Simulation summary

a-InGaZnO4, In atom (bonded to 6 O; 3.76 Å from the defect) at interstitial H (charge +1; as a hydroxyl; nearest metals Ga at 2.4 Å, Zn at 2.4 Å, Zn at 2.5 Å, Zn at 2.8 Å and Ga at 2.9 Å) by DFT-r2SCAN (remark: such values missed their lab check, which had only other elements; a learned potential made the glass) => ¹¹⁵In quadrupolar coupling constant C_Q 137 MHz, quadrupolar asymmetry 0.06